Computed values

With r2SCAN on HSE06 geometries, we obtain for an iron substitutional on gallium neighboring a zinc substitutional on gallium (Fe_Ga–Zn_Ga) in monoclinic gallia (charge +2, spin 3, on the Ga site with 4 O at a mean 1.84 Å and the Ga site with 6 O at a mean 2.00 Å, about C1 symmetry, nucleus: Zn with 4 O at 1.89 to 2.00 Å, part of the defect, 3.3 Å from the atom with the most spin) (remark: the ground state is unsure) a quadrupole coupling eQVzz/h of ⁶⁷Zn of -20.2 MHz and a net spin on the atom (in its Voronoi cell) of 0.020 electrons.
With DD-PBE0 on HSE06 geometries, we obtain for a sulfur substitutional on oxygen (S_O) in wurtzite zinc(II) oxide (charge +1, spin 1/2, about C1 symmetry, nucleus: Zn with 3 O at 1.93 to 1.94 Å and 1 S at 2.28 Å, 2.28 Å from the atom with the most spin, the lower in isotropic coupling's size of 2 such) (remark: this charge is never the stable one; not fully relaxed; probably depends on the cell's size; sensitive to the k-mesh) a quadrupole coupling eQVzz/h of ⁶⁷Zn of 24.8 MHz and a net spin on the atom (in its Voronoi cell) of 0.027 electrons.
Calculations on a lithium substitutional on aluminum neighboring a zinc substitutional on aluminum (Li_Al–Zn_Al) in w-aluminum nitride (charge -1, spin 1, about Cs symmetry, nucleus: Zn with 4 N at 1.98 to 2.04 Å, part of the defect, 3.16 Å from the atom with the most spin) with DD-PBE0 on HSE06 geometries yield a quadrupole coupling eQVzz/h of ⁶⁷Zn of 13.2 MHz and a net spin on the atom (in its Voronoi cell) of 0.018 electrons.
Calculations on a hafnium substitutional on indium neighboring a zinc-on-gallium antisite (Hf_In–Zn_Ga) in IGZO (InGaZnO4) (P2/m, monoclinic) (Ga and Zn ordered in rows, charge +1, spin 1/2, on the In site with 6 O at a mean 2.19 Å, about Cs symmetry, nucleus: Zn with 5 O at 1.96 to 2.20 Å, 2.05 Å from the atom with the most spin, mean of 2 alike) with r2SCAN on HSE06 geometries yield a quadrupole coupling eQVzz/h of ⁶⁷Zn of 15.1 MHz and a net spin on the atom (in its Voronoi cell) of 0.004 electrons.
With r2SCAN on HSE06 geometries, we obtain for Zn on Sn's site next to Zn on Sn's site in rutile SnO2 (P42/mnm) (charge -3, spin 1/2, about Cs symmetry, nucleus: Zn with 6 O at 2.01 to 2.15 Å, part of the defect, 2.15 Å from the atom with the most spin) a quadrupole coupling eQVzz/h of ⁶⁷Zn of 8.72 MHz and a net spin on the atom (in its Voronoi cell) of 0.000 electrons.